DFT results

Crystal & Space group & Method & Remark & Formation energy [eV/atom] \\
\hline
Mo₆FeSe₈ & R3̄ & optB88-vdW & doubtful: it includes the strain energy of another functional's geometry & -0.4 \\